{"formula": "hydroxylated α-cristobalite SiO₂(101) (single silanols, 4.9 OH/nm²)", "case": "C atom (in CHCl3MoO2; bonded to H and 2 O) of the adsorbed product of the step O-MoCl4* + HCOOH → O-MoCl3(O2CH)* + HCl (earlier: MoCl5 binds at O-H and loses Cl as HCl), θ = 0.61 nm⁻²", "xc": "r²SCAN on r²SCAN+rVV10 geometries", "remark": "the product may have lower forms", "Bader effective charge of carbon in the ground state [e]": 1.61, "C atomic spin moment (ground state) [μB]": 0.02}
{"formula": "hydrogenated amorphous silicon carbonitride (SiCN:H) with 21% H (modelled as Si46N32C26H28)", "case": "one NO molecule, at one cell's bottleneck, in a ring of 11 Si, 7 C and 4 N atoms, centred 1.89 Å from the nearest atom of the undisturbed glass, closest contact O to H 2.05 Å", "xc": "r²SCAN+rVV10", "remark": "the glass is a bond-switching model; the search can miss sites where the gas takes an electron or reacts; for the intact gas, which may also react with the glass", "distance covered in the barrier-crossing hop [angstrom]": 5.6, "maximum displacement of any glass atom between the initial and final states of the hop [angstrom]": 0.5, "energy barrier for that single jump from its higher-energy side at coarser settings [eV]": 0.47, "ETS − E(deeper site) for that single hop at coarser settings [eV]": 0.61}
{"formula": "delta-gallium", "case": "structure optimized with r2SCAN", "xc": "r²SCAN + spin-orbit coupling + Boltzmann transport with a constant relaxation time", "remark": "the same calculation in r2SCAN missed its lab check on Hall coefficients for a constant mean free path; the mean Hall coefficient's sign depends on the scattering that is assumed", "295 K ordinary Hall coeff. (low field, B along a, − for electrons, + for holes) [×10⁻¹⁰ m³/C]": 0.379, "low-field ordinary Hall coefficient RH at 295 K for B ∥ c [×10⁻¹⁰ m³/C]": 1.77, "direction-averaged initial slope dρ_H/dB of the ordinary Hall resistivity at 295 K (negative if electron-like) [×10⁻¹⁰ m³/C]": 0.842}
{"formula": "β-Si₃N₄(0001) with mixed NH₂ (6.0 per nm²) and NH (6.0 per nm²) termination", "case": "reaction N-H* + Si2Cl6 → N-Si(SiCl3)Cl2* + HCl (first ligand exchange; SiCl3 = trichlorosilyl), A = 1.50 nm² per surface cell", "xc": "r²SCAN+rVV10", "remark": "this method missed its lab check on barriers; other bonds change too", "energy barrier of the reverse surface reaction, from adsorbed products [eV]": 1.08, "Ea,overall incl. desorption (largest energy increase from any state to a later one) [eV]": 0.92}
{"formula": "zinc-blende indium arsenide", "case": "Y-for-In substitution (Y_In), atoms exchanged with reservoirs of the pure elements", "xc": "HSE06", "remark": "a hybrid suits this metal reservoir poorly; not checked against measurements", "energy of defect formation with the Fermi level at the gap centre [eV]": -1.22, "most stable charge state with the Fermi level at midgap [e]": 0.00, "defect formation energy at the valence band maximum (q = 0) [eV]": -1.22}
{"formula": "gaseous B(CF3)3⁻", "case": "doublet, anion of: tris(trifluoromethyl)borane", "xc": "ωB97X-D3(BJ)", "zero-point energy [eV]": 1.237}
{"formula": "interstitial O at the Σ3 (111)[1-10] symmetric tilt grain boundary in RuAl with the CsCl structure", "case": "area per solute atom of 0.62 nm²", "xc": "RPBE", "remark": "not checked against measurements; the fracture surfaces are metastable", "Rice-Wang change in work of separation per solute atom, solute left in its as-cleaved position (negative if embrittling) [eV]": -1.43}
{"formula": "bare Co(0001)", "case": "C atom (bonded to 2 H, O and C) of intact adsorbed EtOH, coverage 1.19 per nm²", "xc": "PBEsol ΔSCF on r²SCAN+rVV10 geometries", "remark": "not checked against measurements", "core-level C 1s binding-energy shift (relative to C bonded to 2 H, O and C in gaseous EtOH, after adding the adsorbate-free surface's work function) [eV]": -0.84}
{"formula": "freestanding anatase-phase (I41/amd) TiO₂ nanosheet with (101) faces and 4 cation layers", "case": "double-sided adsorption, 2 HF per side per (2×1) cell of 39 Å²", "xc": "LDA on r²SCAN+rVV10 geometries", "remark": "not checked against measurements", "surface energy σ (mean of both faces, relative to the crystal and free HF at 0 K) [J m-2]": -0.46, "average adsorption energy E_ads per HF molecule, referenced to the clean slab (negative if favourable) [eV]": -1.499}
{"formula": "the reaction CCHCHCHCH(C)O* → CCHCCHCH(C)O* + H* on Ru(10-15)", "xc": "rev-vdW-DF2", "remark": "not checked against measurements", "ΔE of reaction with adsorbates at infinite separation [eV]": 0.42}
{"formula": "elementary step NH₃* → NH₂* + H* on EtCp-covered Ir(111) (1.9 EtCp nm⁻²)", "case": "in-plane cell area 1.61 nm²", "xc": "r²SCAN+rVV10//rev-vdW-DF2", "remark": "the same calculation in rev-vdW-DF2 missed its lab check on clean surfaces' barriers; the clean surface's cell may differ in width", "change in transition-state energy from the clean surface, with both energies relative to the gas [eV]": 0.24}
{"formula": "trigonal Al₂H₂Sr", "sg": "P-3m1, trigonal", "case": "structure optimized with r2SCAN", "xc": "HSE06 + Boltzmann transport with a constant mean free path", "remark": "the same calculation in r2SCAN missed its lab check; its Fermi surface is small, so slight doping could change this greatly; the mean Hall coefficient's sign depends on the scattering that is assumed", "295 K ordinary Hall coeff. (low field, B along a, − for electrons, + for holes) [×10⁻¹⁰ m³/C]": -202, "low-field ordinary Hall coefficient RH at 295 K for B ∥ c [×10⁻¹⁰ m³/C]": 79.2, "direction-averaged initial slope dρ_H/dB of the ordinary Hall resistivity at 295 K (negative if electron-like) [×10⁻¹⁰ m³/C]": -108}
{"formula": "SiF₃CH₃_ads → SiF₂CH₃_ads + F_ads on silicon-terminated TiSi₂(111) with the C54 structure", "xc": "rev-vdW-DF2", "remark": "not checked against measurements", "ΔE of reaction with adsorbates at infinite separation [eV]": 0.21}
{"formula": "tetragonal Al₃Ru₂", "sg": "I4/mmm, tetragonal", "case": "Al vacancy (V_Al), Al (2a) site", "xc": "RPBE + defect scattering theory", "remark": "not checked against measurements", "isotropic average of the dilute-limit defect resistivity per at.% [μΩ cm per at.%]": 24.3}
{"formula": "helium–copper neutral-atom pair in isolation", "case": "lowest state found, E(AB) − E(A) − E(B)", "xc": "scalar-relativistic Hartree-Fock", "remark": "not checked against measurements", "interatomic potential at 0.05 Å [eV]": 11415.3, "interatomic potential at 0.07 Å [eV]": 7173.6, "interatomic potential at 0.1 Å [eV]": 4215.2, "interatomic potential at 0.125 Å [eV]": 2953.9, "interatomic potential at 0.15 Å [eV]": 2167.7, "interatomic potential at 0.2 Å [eV]": 1257.4}
{"formula": "amorphous Al₂O₃ film surface with an areal OH density of 7.2/nm²", "case": "tetraisopropoxohafnium adsorbed, supercell area 2.22 nm², p_gas = 10 Pa", "xc": "transition-state theory on optB88-vdW//r²SCAN+rVV10", "remark": "not checked against measurements; includes a surface proton's move; one patch of a glass that a learned potential made; the slab has a lower form", "log10 of the equilibrium site occupancy (fraction of sites) by the intact molecule at 250 °C, neglecting reactions": 0.0}
{"formula": "Hf_Ta in a-Ta₄N₅", "case": "sample mean, one value per site", "xc": "r2SCAN", "remark": "not checked against measurements; a learned potential made the glass; sites were chosen for an easy hop of the host's atom", "solute–vacancy binding energy for an adjacent Ta vacancy (positive = attraction) [eV]": 0.16, "Em into a neighbouring V_Ta [eV]": 0.71, "ΔEa vs Ta self-diffusion, vacancy hop (barrier difference − binding) [eV]": -0.36}
{"formula": "helium–calcium neutral-atom pair in isolation", "case": "lowest state found, E(AB) − E(A) − E(B)", "xc": "scalar-relativistic LDA", "remark": "not checked against measurements", "interatomic potential at 1.2 Å [eV]": 8.102, "interatomic potential at 1.3 Å [eV]": 5.506, "interatomic potential at 1.4 Å [eV]": 3.745, "interatomic potential at 1.5 Å [eV]": 2.570, "interatomic potential at 1.6 Å [eV]": 1.797, "interatomic potential at 1.8 Å [eV]": 0.965}
{"formula": "near-interfacial nitrogen vacancy in the Al₂O₃/GaN(0001) system", "case": "6.2 Å into the GaN from interface 2, the N face, (000-1), of GaN against Al2O3, at a site bonded to 4 Ga, Fermi level at the VBM of GaN, against N2 molecules", "xc": "HSE06", "remark": "one site in one model; not checked against measurements", "formation energy, charge state +3 [eV]": 0.34, "formation energy, charge state +2 [eV]": 0.77, "formation energy, charge state +1 [eV]": 1.12, "formation energy, charge state 0 [eV]": 4.13, "formation energy, charge state -1 [eV]": 7.24}
{"formula": "solid Ga3(NMe2)3H6", "case": "molecular solid crystallizing in P21/c, primitive cell containing 4 formula units", "xc": "PBE0-D4//rev-vdW-DF2", "remark": "the same calculation in rev-vdW-DF2 missed its lab check on differences between like compounds; melting and decomposition are ignored; this method overstates metal-organics' vapor pressures, on average over tenfold", "decimal logarithm of the saturated vapour pressure in Pa at 25 °C": -1.7, "decimal logarithm of the saturated vapour pressure in Pa at 75 °C": 0.6, "decimal logarithm of the saturated vapour pressure in Pa at 125 °C": 2.4, "temperature at which the vapour pressure of the solid reaches 1 Torr [K]": 390}
{"formula": "arsenic–selenium neutral-atom pair in isolation", "case": "lowest state found, E(AB) − E(A) − E(B)", "xc": "scalar-relativistic LDA", "remark": "not checked against measurements", "interatomic potential at 2 Å [eV]": -4.530}
{"formula": "tetragonal magnesium fluoride", "case": "As in an interstitial position (Asᵢ)", "xc": "r²SCAN with HSE06 band edges", "remark": "a lower state may be missing; an unsure finite-size correction; the host's gap may be too narrow", "transition level ε(+3/+2) measured from the VBM [eV]": 3.27, "transition level ε(+3/+2) measured down from the CBM [eV]": 6.20, "transition level ε(+2/+1) measured from the VBM [eV]": 4.54, "transition level ε(+2/+1) measured down from the CBM [eV]": 4.93, "transition level ε(-2/-3) measured from the VBM [eV]": 8.50, "transition level ε(-2/-3) measured down from the CBM [eV]": 0.97}
{"formula": "the gas-phase dissociative ionization e⁻ + SnCp(OH) → SnCp + OH⁺ + 2 e⁻", "xc": "B2GP-PLYP-D3(BJ)//ωB97X-D3(BJ)", "remark": "not checked against measurements", "thermochemical threshold at 0 K [eV]": 16.95}
{"formula": "monoclinic (P21/c) ZrO2 with Mg on 3.12% of the cation sites and compensating vacancies on 1.56% of the O sites", "case": "clamped to the polar phase's (111) plane at 0% biaxial strain, in its own lowest orientation, one quasi-random Zr31MgO63 cell", "xc": "r²SCAN+rVV10", "remark": "not checked against measurements; the monoclinic phase is strongly distorted", "one third of the trace of the static dielectric tensor at fixed strain": 28.2, "out-of-plane static dielectric constant at constant strain, long axis about 55° and twofold axis about 55° off the film normal, the normal lying in its acute angle": 24.9, "average high-frequency dielectric constant ε∞": 4.81, "smallest principal component of the clamped static dielectric tensor": 17.5, "ε2^S (static, ε1^S ≤ ε2^S ≤ ε3^S, principal values)": 25.5, "largest principal static dielectric constant at fixed strain": 41.7}
{"formula": "magnesium–molybdenum neutral-atom pair in isolation", "case": "lowest electronic state found, unrestricted calculation", "xc": "scalar-relativistic r²SCAN", "remark": "spin-contaminated, so the true ground state's may differ", "number of excess majority-spin electrons at a distance of 1.8 Å": 4, "number of excess majority-spin electrons at a distance of 2 Å": 4}
{"formula": "aqueous [ZnCl4]²⁻", "case": "tetrahedral, singlet", "xc": "B3LYP-D4/C-PCM with 12 explicit outer waters", "average Zn–Cl bond length [angstrom]": 2.323, "number of solute–outer water hydrogen bonds with the solute as donor": 0.00, "hydrogen-bond number NHB (donor: outer waters, acceptor: solute)": 8}
{"formula": "gaseous AlMe2(OMe)", "case": "name: methoxodimethylaluminium", "xc": "PBE0-D3(BJ)//ωB97X-D3(BJ)", "remark": "not checked against measurements", "vertical IP [eV]": 9.46, "adiabatic ionisation potential (AIP) [eV]": 8.87}
{"formula": "amorphous In-Ga-Zn oxide (In:Ga:Zn = 1:3:6)", "case": "O atom (neighbours Ga at 1.86 Å (which has 3 O), Zn at 1.95 Å (4 O), Zn at 1.99 Å (4 O), Zn at 2.20 Å (5 O); 2.77 Å from the defect) at an O vacancy (charge +1; the missing O was bonded to 1 Ga and 2 Zn; nearest metals Ga at 1.6 Å, Zn at 1.7 Å, Zn at 2.6 Å, Ga at 3.0 Å and Zn at 3.7 Å)", "xc": "r2SCAN", "remark": "not checked against measurements; a learned potential made the glass; this form is never the stable one in HSE06", "one-third of the trace of the ¹⁷O hyperfine tensor [MHz]": -33.5, "principal value of A(¹⁷O) with the smallest magnitude [MHz]": -20.0, "¹⁷O hyperfine principal value (intermediate in magnitude) [MHz]": -20.1, "largest-magnitude principal value of the ¹⁷O hyperfine tensor [MHz]": -60.5}
{"formula": "gas-phase EI fragmentation pathway InCl₂Br + e⁻ → InCl₂ + Br⁺ + 2e⁻", "xc": "B2GP-PLYP-D3(BJ)//ωB97X-D3(BJ)", "remark": "not checked against measurements", "thermochemical threshold at 0 K [eV]": 14.82}
{"formula": "diamond cubic silicon", "case": "substitutional Zn paired with substitutional Ge (Zn_Si–Ge_Si), charge +1, spin 3/2, about C3v symmetry, nucleus: Si with 4 Si at 2.36 Å, 6.01 Å from the atom with the most spin, mean of 3 alike", "xc": "PBEsol on HSE06 geometries", "remark": "the ground state is unsure; probably depends on the cell's size; sensitive to the k-mesh", "integrated spin magnetization in the atom's Voronoi volume [electrons]": 0.031}
{"formula": "phosphorus–gallium neutral-atom pair in isolation", "case": "lowest state found, impact parameter b = 0, vs. Ecm", "xc": "scalar-relativistic LDA", "remark": "not checked against measurements", "minimum approach distance at an energy of 1000 eV [angstrom]": 0.483, "minimum approach distance at an energy of 3000 eV [angstrom]": 0.3216}
{"formula": "Mg/Hf co-substituted wurtzite AlN with cation-site fractions of 25% Mg and 25% Hf", "case": "fully relaxed, single Al₂₄Mg₁₂Hf₁₂N₄₈ SQS, single domain", "xc": "r2SCAN", "remark": "the same calculation in r2SCAN+rVV10 missed its lab check; uncertain, as one strain is very soft", "d33 [pm/V]": 42.0, "d31 [pm/V]": -14.5, "d15 [pm/V]": -2.4}